Computed values

Within DFT-HSE06, BiAg₃Se₄ (space group I4̄2m) (-2.4% biaxial strain parallel to (001)) is found to have a computed Eg of 0.00 eV. Within DFT (LDA), InLaNa₂Se₄ (space group P2/m) is found to have a computed Eg of 0.38 eV. Cu₃TlSe₂ (space group C2/m) (+1.5% biaxial strain parallel to (001)) was studied in DFT-HSE06, where its computed Eg equals 1.06 eV. MgSe (space group R3̄m) was studied in HSE06+D3, where its computed Eg equals 3.38 eV. Measurements on MgSe (zinc blende, F-43m) find a band gap of 4.05 eV (300 K). Within HSE06+D3, Y2In2SeS5 (space group Cm) is found to have a computed Eg of 1.57 eV. Within DFT-HSE06, MgCdBeSnS4 (space group I-4) is found to have a computed Eg of 1.05 eV. GaAl₃Au₂Zr₂ (space group Fmmm) was studied in DFT-PBEsol, where its computed Eg equals 0.00 eV. InGaCl6 (space group C2) was studied in RS-DDH, where its computed Eg equals 6.30 eV.